First-principles data

We ran HSE06 hybrid DFT on CsMg3ZnBiAs2 [Pmm2] and found that its calculated band gap is 1.03 eV.

We ran HSE06 hybrid DFT on TaMoC2 [P-6m2] (+6.75% shear strain between [0001] and [11-20]) and found that its calculated band gap is 0.00 eV.

When unstrained SiO2 (phase not stated) is measured, the band gap is 9.0 eV (300 K). When β-quartz SiO₂ (uniaxial strain ε = -0.8% along [0001]) is calculated with HSE06@PBE, the calculated band gap is 7.54 eV.

We ran r2SCAN meta-GGA on RhCo₆Pt [P4/mmm, tetragonal] and found that its calculated band gap is 0.00 eV.